DFT results

Within PET-MAD-S 1.6 (machine-learned potential), Li2CdSnS4 in Pmn2_1 (biaxial ε∥ = +3.6%, (001) plane) is found to have a strain energy of 13.77 meV atom⁻¹ and a ⟨σ∥⟩ (tension positive) of 2.530 GPa. Within PET-OMAD-S+D3(BJ) (machine-learned potential), zinc-blende copper(I) chloride in F-43m (uniaxially strained by +3% along [110]) is found to have a strain energy of 0.969 meV atom⁻¹ and a uniaxial stress σ (positive in tension) of 0.635 GPa. Within DFT-PBEsol, ordered Si2.5Ge0.5N4 in Pm (under uniaxial strain of +3% in the [100] direction, other dimensions fixed) (remark: doubtful) is found to have a strain energy of 10.23 meV atom⁻¹. Within GFN1-xTB (tight binding), ordered Si0.5Ge0.5 in P6_3mc (+4.5% shear deformation between [11-20] and [1-100]) is found to have a strain energy of 5.641 meV atom⁻¹ and a σ_shear of 1.776 GPa.